Simulation summary

reaction Cu(hfac)(cod)* → Cu(hfac)* + cod* on Al-terminated θ-CuAl2(001) precovered with 13.7 H per nm², 1.83 nm² cell, cod: 1,5-cyclooctadiene, hfac: hexafluoroacetylacetonate | r²SCAN+rVV10//rev-vdW-DF2 (remark: the same calculation in rev-vdW-DF2 missed its lab check on clean surfaces' barriers; the barrier may be too high, as the path starts above the reactants' lowest state; the surface itself rearranges; the layer rearranges into a higher form than its reference, and a lower one may exist; may include a further rebuilding of the surface; the path may rise further; any barrier to entering the layer is left out; only an estimate, as no saddle converged; further bonds break past the saddle) | ETS relative to the gas-phase reactant -2.18 eV
the reaction (CH3)3CNH2* → CH3C(CH2)(CH3)NH2* + H* on Ru(0001) precovered with 7.9 CO per nm², 1.02 nm² cell | RPBE//rev-vdW-DF2 (remark: any barrier to entering the layer is left out) | ETS relative to the gas-phase reactant 1.42 eV
NbBr5* → NbBr4* + Br* on NbSi2(10-12), Si-terminated, 3.3 N(CH3)2 nm⁻² precoverage, slab area 1.53 × 10⁻¹⁴ cm² per cell | r²SCAN+rVV10//rev-vdW-DF2 (remark: the same calculation in rev-vdW-DF2 missed its lab check on clean surfaces' barriers; the saddle has no imaginary mode on a rigid slab; the search may have missed a lower arrangement of the layer) | ETS relative to the gas-phase reactant -2.60 eV | TS energy shift, covered minus clean surface, gas-referenced 0.26 eV
*CH3OH → *CH2OH + *H on Mo(110) predosed with oxygen to 10.7 atoms nm⁻², slab area 1.12 × 10⁻¹⁴ cm² per cell | optB88-vdW//rev-vdW-DF2 (remark: the same calculation in rev-vdW-DF2 missed its lab check on clean surfaces' barriers; the layer has a lower arrangement that the search missed; any barrier to entering the layer is left out) | ETS relative to the gas-phase reactant 0.18 eV
elementary step chd* → cyclo[CH2CHCHCHCHCH]* + H* on Ir(111) with coadsorbed CO at 5.8 per nm², 1.03 nm² cell, chd: 1,3-cyclohexadiene | rev-vdW-DF2 (remark: this method missed its lab check on clean surfaces' barriers; the layer rearranges into a higher form than its reference, and a lower one may exist; any barrier to entering the layer is left out) | ETS relative to the gas-phase reactant -1.25 eV
reaction NiCp(NO)* → Ni(cyclo[CCHCHCHCH])(NO)* + H* on Ni/Si-terminated NiSi(111) precovered with 5.2 CH3 per nm², slab area 1.16 × 10⁻¹⁴ cm² per cell | rev-vdW-DF2 (remark: this method missed its lab check on clean surfaces' barriers; the barrier may be too high, as the path starts above the reactants' lowest state; the layer rearranges into a higher form than its reference, and a lower one may exist) | ETS relative to the gas-phase reactant 1.02 eV | TS energy shift, covered minus clean surface, gas-referenced 2.13 eV
SiH2I2* → SiHI2* + H* on TaSi2(10-12), Si-terminated, 7.9 CH3O nm⁻² precoverage, slab area 1.53 × 10⁻¹⁴ cm² per cell | r²SCAN+rVV10//rev-vdW-DF2 (remark: the same calculation in rev-vdW-DF2 missed its lab check on clean surfaces' barriers; the layer has a lower arrangement that the search missed; the surface itself rearranges; counts from the reactant's rearranged layer; the top may be too high, as its layer is in a higher form than the reactant's; the search may have missed a lower arrangement of the layer; may include a further rebuilding of the surface) | ETS relative to the gas-phase reactant 1.16 eV
reaction RhF6* → RhF5* + F* on Si-terminated MnP-type RhSi(011) (axes b < a < c) precovered with 10.1 F per nm², slab area 1.58 × 10⁻¹⁴ cm² per cell | RPBE//rev-vdW-DF2 (remark: the layer has a lower arrangement that the search missed; the saddle has no imaginary mode on a rigid slab; a structure isn't fully relaxed; the surface itself rearranges; the layer rearranges into a higher form than its reference, and a lower one may exist; may include a further rebuilding of the surface; any barrier to entering the layer is left out) | ETS relative to the gas-phase reactant -3.54 eV